Calculated properties

| Formula | Space group | System | Method | Remark | Result |
|---|---|---|---|---|---|
| L10 PtMn | - | Mn-site Nb (NbMn), 1 out of 16 | r2SCAN meta-GGA | doubtful | ΔE_sub 0.38 eV |
| In1 Sb3 Se6 | P2_1/m | (010) facet, film 8.2 angstroms in thickness | optB86b-vdW | - | calculated electronic band gap 1.04 eV |
| Al1 O3 Ti1 | Pnma | - | SevenNet-0 (machine-learned potential) | - | modulus of rigidity (Hill average) 88.53 GPa; E_VRH 232.4 GPa; highest zone-center phonon frequency of the computed cell 682.9 cm^-1; Al2O3–Ti2O3 mixing energy (Pbcn endmembers as reference) 63.22 meV/atom; Poisson's ratio (Voigt–Reuss–Hill average) 0.312; longitudinal wave speed cL in a polycrystal 8.579 km s⁻¹ |
| Al1 S8 Ta4 | F-43m | - | HSE06 hybrid DFT | - | E_form -1.18 eV/atom |